SCAN gives a sheet of HfPt2S6 [#162] (1-layer slab) a conduction-band effective mass of 1.03 mₑ.
PBEsol predicts that zinc aluminate (ZnAl2O4) [#63] has a conduction-band effective mass of 0.33 mₑ.
PBE gives Zn2GaAl2InO8 [#12] a conduction-band effective mass of 0.26 mₑ.
LDA predicts that Sc3Al2N5 [#12] (remark: doubtful) has a conduction-band effective mass of 0.31 mₑ.